DFT results

the (0 0 1) triclinic KGeTe3 surface (P-1, No. 2) (13.0 Å thick film) was studied in HSEsol+SOC (remark: doubtful: it includes the strain energy of another functional's geometry), where its surface energy equals 0.25 J/m².
trigonal CsLiTeBr6 (P312, No. 149) was studied in DFT-PBEsol (remark: doubtful), where its mean electron effective mass equals 1.66 electron masses.
Within DFT-r2SCAN, the (100) surface of GdOCl (P4/nmm) (9.7 Å film) is found to have an electron affinity of 1.94 eV.
The neutral point defect V_Li (site 3 of 6) in trigonal Li14MnCuO9 (P3, No. 143) (25 atoms per supercell) was studied in DFT-HSE06, where its density of states within about 0.4 eV of the Fermi level equals 0.055 states/eV per atom, its spin polarisation near the Fermi level equals 63.63 %, its net spin moment of the cell equals 3 μB and its largest spin moment on one atom equals 2.569 μB.
Within DFT-r2SCAN, the (1 0 0) tetragonal PdCuIn4 surface (I422, No. 97) (13.2 Å thick film) is found to have a work function of 4.17 eV.
The neutral point defect V_Ru in cubic Hf2Ru6C (Fm-3m, No. 225) (36 atoms per supercell) was studied in DFT-PBEsol, where its density of states within about 0.4 eV of the Fermi level equals 0.971 states/eV per atom.
Within DFT-r2SCAN, the (0001) rhombohedral TaNi3 surface (R-3m, No. 166) (19.2 Å thick film) is found to have a work function of 5.05 eV.
Within DFT-r2SCAN, the point defect Pb_Cu in rhombohedral CuInGe2O6 (R3, No. 146) (1 of 4 replaced) is found to have a density of states within about 0.4 eV of the Fermi level of 0.079 states/eV per atom.
Within DFT-r2SCAN, the (10-11) surface of IrCo (R-3m) (9.1 Å film) (remark: doubtful: the cells may differ in a second way, such as a distortion that only some of them made, so their differences needn't come from the stated change) is found to have a surface energy of 2.37 J/m².
Sr7CaRu4Ga4 (R3m) was studied in SOGGA11 (remark: doubtful: it includes the strain energy of another functional's geometry), where its formation energy equals -0.21 eV per atom.
Within DFT-PBEsol, Sn substituting for In in Pd2InO4 (C2/c) (1 in 4) is found to have a substitution energy of -0.79 eV.
the (1 1 0) tetragonal Mg5Zn surface (P4/mmm, No. 123) (8.9 Å thick film) was studied in DFT-HSE06 (remark: doubtful: it includes the strain energy of another functional's geometry), where its surface energy equals 0.71 J/m².
Within DFT (LDA), trigonal Hf2Ni4ZnAl (P-3m1, No. 164) (remark: doubtful: it includes the strain energy of another functional's geometry) is found to have a formation energy of -0.59 eV per atom.
rhombohedral Sc2SiTe (R-3m, No. 166) was studied in DFT-PBEsol, where its bulk modulus equals 74 GPa.
Within DFT-r2SCAN, tetragonal ordered CdS0.25Te0.75 (P-4m2, No. 115) is found to have a lattice constant a of 4.533 Å and a lattice constant c of 12.66 Å.
Within PET-OMAD-S (machine-learned potential), tetragonal Ca2Ag (I4/mcm, No. 140) is found to have a volume of 29.6 Å³ per atom.
tetragonal Zr6C2N (P42/mnm, No. 136) was studied in PET-OMAD-S (machine-learned potential), where its formation energy equals -0.93 eV per atom.
Within DFT-r2SCAN, the neutral point defect Co_Nb in orthorhombic NbCoAs (Pnma, No. 62) (24-atom cell, chemical potentials of the pure elements) is found to have a formation energy of 1.27 eV.
Within DFT-HSE06, the (11-20) rhombohedral ordered Mg0.4Cd0.6S0.2Se0.8 surface (R3m, No. 160) (6.3 Å thick film) is found to have a surface energy of 0.41 J/m².
tetragonal NbRh8 (I4/mmm, No. 139) was studied in MACE-MPA-0 (machine-learned potential), where its elastic constant C44 equals 163.5 GPa, its Poisson's ratio (Hill average) equals 0.293, its longitudinal speed of sound in a polycrystal equals 6.149 km/s, its transverse speed of sound in a polycrystal equals 3.328 km/s and its elastic Debye temperature equals 453.0 K.
A (010) film of Ru3Ga2Al (about 13 Å thick ({110} on the underlying cubic axes), with In for the outermost Ga) was studied in BLYP, where its calculated band gap equals 0.00 eV.
Within DFT-HSE06, the neutral point defect H_i in tetragonal Ag6ZnGa (P4/mmm, No. 123) (32 atoms per supercell) is found to have a density of states within about 0.4 eV of the Fermi level of 0.229 states/eV per atom.
Within HSE12s, the (0 0 1) orthorhombic Nb2B3 surface (Cmcm, No. 63) (9.3 Å thick film) is found to have a calculated band gap of 0.00 eV.
Within HSE03, the (0 0 1) orthorhombic ZrMoSi surface (Pnma, No. 62) (16.3 Å thick film) (remark: doubtful: it includes the strain energy of another functional's geometry) is found to have a surface energy of 2.63 J/m².
monoclinic CaSn2Sb2 (P21/m, No. 11) was studied in BEEF-vdW (remark: doubtful), where its density of states within about 0.4 eV of the Fermi level equals 0.446 states/eV per atom.
Au substituting for Mo (site 2 of 2) in MoN (P63/mmc) (1 in 16) was studied in DFT-r2SCAN, where its substitution energy equals 5.59 eV.
A (101) film of Ti3TaMn2 (film thickness ~11 Å, plane indexed on the ordered lattice, Cu replacing the outermost Mn atoms) was studied in DFT-HSE06, where its calculated band gap equals 0.00 eV.
the (1 0 0) orthorhombic KCO2H surface (Cmcm, No. 63) (8.8 Å thick film) was studied in SCAN, where its ionization potential equals 7.13 eV.
The (11-20) surface of BaAuZnIn (R3m) (11.4 Å film) was studied in DFT (LDA) (remark: doubtful: it includes the strain energy of another functional's geometry), where its surface energy equals 0.96 J/m².
the (0 1 0) monoclinic ordered Cs0.5Rb0.5InO surface (Cm, No. 8) (3.6 Å thick film) was studied in HSE03+SOC (remark: doubtful: the cells may differ in a second way, such as a distortion that only some of them made, so their differences needn't come from the stated change), where its calculated smallest direct gap equals 2.112 eV.
Within r²SCAN+rVV10, the (100) surface of SrRhPdP2 (I-4m2) (8.3 Å film) is found to have a density of states within about 0.2 eV of the Fermi level of 0.445 states/eV per atom.
rhombohedral SrZrPI (R3m, No. 160) was studied in DFT-PBEsol, where its density of states within about 0.2 eV of the Fermi level equals 0.451 states/eV per atom and its mean Fermi velocity equals 1.967 10⁵ m/s.